Task: estimate the derived from the RPA on formation and cohesion (on r2SCAN's orbitals) result for Zr3S4 in Cmmm.
Answer: heat released on formation per unit weight in the random phase approximation 2.955 kJ/g